SrCaCd4Sb4 (C2/m, No. 12); optB88-vdW; calculated electronic band gap 0.00 eV
SnGe5N8 (I-4, No. 82); HSE06@PBE; calculated electronic band gap 2.73 eV